Computed values

the reaction CH3CH2OH* → CH3CHOH* + H* on Rh(111) precovered with 9.9 CO per nm² (1.01 nm² cell) was studied in harmonic transition-state theory on optB88-vdW//rev-vdW-DF2 (remark: the same calculation in rev-vdW-DF2 missed its lab check on clean surfaces' barriers; the barrier may be too high, as the path starts above the reactants' lowest state; the barrier may be too low, as DFT didn't follow the whole path; any barrier to entering the layer is left out), where its log10 of the reactive sticking probability at 300 °C, assuming no blocking by the layer equals -2.3.

Within harmonic transition-state theory on RPBE//rev-vdW-DF2, the reaction Mo((CH3)3CN)2(N(CH3)2)2* → Mo((CH3)3CN)(N(CH3)2)2* + (CH3)3CN* on Mo(110) precovered with 4.6 O per nm² (surface cell area 1.75 nm²) (remark: may be too fast, as any rise to the separated fragments isn't counted) is found to have a log10 of the reactive sticking probability at 300 °C, assuming no blocking by the layer of -17.8.